1. Co1 Ni1 Si4 (P4/mmm, no. 123): PBEsol ΔHf -0.56 eV/atom
2. Al2 Ca1 Zn2(112) (I4/mmm, no. 139): r²SCAN+rVV10 WF 3.91 eV
3. Y3InSe6 (Cmc21), (131) surface: r²SCAN+rVV10 E_surf 0.69 J m⁻²
4. Ge1 Mg1 P2 (I-42d, no. 122), germanium-site vanadium: r²SCAN, against HSE06's band edges donor CTL below the CB minimum 1.71 eV, acceptor level position above Ev 1.17 eV, depth of the defect's deepest level from the nearer band edge 0.94 eV, defect luminescence band maximum 1.01 eV, classical capture barrier height in the configuration coordinate diagram 1.67 eV